DFT results

HSE predicts that Lu on Hf's site next to interstitial Cu in monoclinic HfO2 (P21/c) (charge +1, spin 1/2, about C1 symmetry, nucleus: Cu with 4 O at 1.90 to 1.92 Å and 2 Hf at 2.55 Å, part of the defect and with the most spin) (remark: transition-metal guests' couplings missed their lab check; the orbital term is left out, and may be large) has an axial hyperfine parameter b of copper-63 (A∥ = a_iso + 2b) of -256 MHz.